Computed values

reaction Ir(MeCp)(cod)* → Ir(MeCp)* + cod* on Ir(111) precovered with 7.4 O per nm², 1.61 nm² cell, cod: 1,5-cyclooctadiene
functional: rev-vdW-DF2
remark: this method missed its lab check on clean surfaces' barriers; DFT didn't follow the whole path; it binds differently on the clean surface; the clean surface's value is doubtful
energy of the transition state less that on the clean surface, both relative to the gas: 0.20 eV

the reaction H2* + F* → HF* + H* on Rh(111) precovered with 11.9 F per nm², 1.01 nm² cell
functional: r2SCAN+rVV10//rev-vdW-DF2
remark: the same calculation in rev-vdW-DF2 missed its lab check on clean surfaces' barriers; the slab's lower magnetic state isn't used; it binds differently on the clean surface
energy of the transition state less that on the clean surface, both relative to the gas: 1.55 eV

decomposition of CH3CH2OH* to CH3CH2O* + H* over Mo(110) in the presence of coadsorbed cyclopentadienyl (Cp) at 2.3 nm⁻², lateral cell area: 1.75 nm²
functional: RPBE//rev-vdW-DF2
remark: the clean surface's cell may differ in width
energy of the transition state less that on the clean surface, both relative to the gas: 0.51 eV

the reaction CH3CH2I* → CH3CHI* + H* on Ru(0001) precovered with 5.9 CH3 per nm², 1.02 nm² cell
functional: r2SCAN+rVV10//rev-vdW-DF2
remark: the same calculation in rev-vdW-DF2 missed its lab check on clean surfaces' barriers; the barrier may be too high, as the path starts above the reactants' lowest state; the clean surface's value is doubtful
energy of the transition state less that on the clean surface, both relative to the gas: 1.47 eV

reaction Ni(acac)2* → Ni(CH3C(O)CHC(CH2)O)(acac)* + H* on Ni/Si-terminated NiSi(111) precovered with 5.2 Cl per nm², 1.54 nm² cell, acac: acetylacetonate
functional: rev-vdW-DF2
remark: this method missed its lab check on clean surfaces' barriers; the layer rearranges into a higher form than its reference, and a lower one may exist; the search may have missed a lower arrangement of the layer; it binds differently on the clean surface
energy of the transition state less that on the clean surface, both relative to the gas: 2.06 eV